Calculated properties

crystal, case, functional, remark, ⁷¹Ga quadrupole coupling constant (C_Q) [MHz], asymmetry parameter of the nuclear quadrupole interaction
amorphous InGaZnO₄ with a low mass density of 5.53 g cm⁻³, "Ga atom (bonded to 4 O; 3.30 Å from the defect) at an O vacancy holding two H (charge 0; as two H on metals; the missing O was bonded to 1 In, 1 Ga and 1 Zn; nearest metals Zn at 2.6 Å, In at 2.6 Å, Ga at 2.7 Å, Zn at 2.9 Å and Zn at 3.2 Å)", DFT-r2SCAN, "such values missed their lab check; a learned potential made the glass; the sign means little, as η is near 1", 15.3, 0.91